DFT results

A (11-20) slab of ScKO2 in No. 166 (6.4 Å film) was studied in HSE06, where its calculated VBM–CBM gap equals 3.89 eV.